Simulation summary

cubic CuCo5Te8 (F-43m) was studied in DFT-r2SCAN, where its Cu 3d partial density of states at the Fermi level per eV per Cu atom equals 0.075, its Co 3d partial density of states at the Fermi level per eV per Co atom equals 0.26, its Te 5s partial density of states at the Fermi level per eV per Te atom equals 0.004 and its Te 5p partial density of states at the Fermi level per eV per Te atom equals 0.23.

rhombohedral LaY2Ir9 (R-3m) was studied in DFT-r2SCAN, where its La 5d partial density of states at the Fermi level per eV per La atom equals 0.41, its La 4f partial density of states at the Fermi level per eV per La atom equals 0.096, its Y 4d partial density of states at the Fermi level per eV per Y atom equals 0.32 and its Ir 5d partial density of states at the Fermi level per eV per Ir atom equals 1.06.

Within DFT-r2SCAN, tetragonal Sc12TiAl3 (P4/mmm) is found to have a Sc 3d partial density of states at the Fermi level per eV per Sc atom of 0.92, a Ti 3d partial density of states at the Fermi level per eV per Ti atom of 0.68 and an Al 3p partial density of states at the Fermi level per eV per Al atom of 0.19.

tetragonal EuAl4 (I4/mmm) was studied in DFT-r2SCAN, where its Eu 5d partial density of states at the Fermi level per eV per Eu atom equals 0.30, its Eu 4f partial density of states at the Fermi level per eV per Eu atom equals 0.26 and its Al 3p partial density of states at the Fermi level per eV per Al atom equals 0.17.

Within DFT-r2SCAN, monoclinic GeV2S4 (C2/m) is found to have a Ge 4s partial density of states at the Fermi level per eV per Ge atom of 0.047, a Ge 4p partial density of states at the Fermi level per eV per Ge atom of 0.026, a V 3d partial density of states at the Fermi level per eV per V atom of 0.32 and a S 3p partial density of states at the Fermi level per eV per S atom of 0.057.

tetragonal MgPd2Bi (P4/mmm) was studied in DFT-r2SCAN, where its Pd 4d partial density of states at the Fermi level per eV per Pd atom equals 0.21, its Bi 6s partial density of states at the Fermi level per eV per Bi atom equals 0.030 and its Bi 6p partial density of states at the Fermi level per eV per Bi atom equals 0.51.

cubic HfIrPdAl (F-43m) was studied in DFT-r2SCAN, where its Hf 5d partial density of states at the Fermi level per eV per Hf atom equals 0.51, its Ir 5d partial density of states at the Fermi level per eV per Ir atom equals 0.50, its Pd 4d partial density of states at the Fermi level per eV per Pd atom equals 0.34 and its Al 3p partial density of states at the Fermi level per eV per Al atom equals 0.40.

cubic Ba3Ag4Al4 (I-43m) was studied in DFT-r2SCAN, where its Ba 5d partial density of states at the Fermi level per eV per Ba atom equals 1.66, its Ag 4d partial density of states at the Fermi level per eV per Ag atom equals 0.084 and its Al 3p partial density of states at the Fermi level per eV per Al atom equals 0.94.

YNiSn3 (I4mm) was studied in DFT-r2SCAN, where its Y 4d partial density of states at the Fermi level per eV per Y atom equals 0.54, its Ni 3d partial density of states at the Fermi level per eV per Ni atom equals 0.33, its Sn 5s partial density of states at the Fermi level per eV per Sn atom equals 0.078 and its Sn 5p partial density of states at the Fermi level per eV per Sn atom equals 0.24.

tetragonal Cs4Pr6C2I13 (I4_1/amd) was studied in r²SCAN+rVV10, where its Pr 5d partial density of states at the Fermi level per eV per Pr atom equals 0.28, its C 2p partial density of states at the Fermi level per eV per C atom equals 0.00 and its I 5p partial density of states at the Fermi level per eV per I atom equals 0.023.

hexagonal ScTiIr (P-62m) was studied in DFT-r2SCAN, where its Sc 3d partial density of states at the Fermi level per eV per Sc atom equals 1.08, its Ti 3d partial density of states at the Fermi level per eV per Ti atom equals 1.58 and its Ir 5d partial density of states at the Fermi level per eV per Ir atom equals 0.27.

Within DFT-r2SCAN, tetragonal TaPd6Ag (P4/mmm) is found to have a Ta 5d partial density of states at the Fermi level per eV per Ta atom of 0.56, a Pd 4d partial density of states at the Fermi level per eV per Pd atom of 0.52 and an Ag 4d partial density of states at the Fermi level per eV per Ag atom of 0.14.